| crystal | case | method | remark | result |
|---|---|---|---|---|
| gaseous RuCl(CO)4 | name: tetracarbonylchlororuthenium | G0W0@ωB97X-D3(BJ)//ωB97X-D3(BJ) | not checked against measurements | ionisation energy of occupied level 19, counted from the highest, degenerate levels grouped 20.0 eV; ionisation energy of occupied level 20, counted from the highest, degenerate levels grouped 23.2 eV; ionisation energy of occupied level 21, counted from the highest, degenerate levels grouped 35.8 eV |
| gaseous Ir(Me-amd) | name: (N,N'-dimethylacetamidinato)iridium | G0W0@ωB97X-D3(BJ)//ωB97X-D3(BJ) | not checked against measurements | ionisation energy of occupied level 19, counted from the highest, degenerate levels grouped 29.4 eV |